Computed values

With r2SCAN meta-GGA, we obtain for Ca3AlAs3 (space group Pnma) a lattice contribution to the thermal conductivity along a at 300 K (Boltzmann transport, r2SCAN functional) of 1.79 W/(m K), a b-axis lattice thermal conductivity at 300 K from the Boltzmann transport equation with r2SCAN of 3.71 W/(m K), a κ_L,c(300 K) from DFT (r2SCAN) + phonon BTE of 1.52 W/(m K), a Λ at κ_cum/κ_L = 0.5 (r2SCAN phonon BTE, 300 K) of 16.4 nm, an average lattice thermal conductivity κ_L at 300 K without isotope scattering (Boltzmann transport equation, r2SCAN) of 2.36 W/(m K) and a 4-phonon to total scattering rate ratio for heat-carrying modes (phonon BTE, r2SCAN, 300 K) of 6.6 %.

Calculations on La5B2N6(010) surface (space group C2/m, #12) with r2SCAN meta-GGA yield a surface energy of 1.16 J/m2.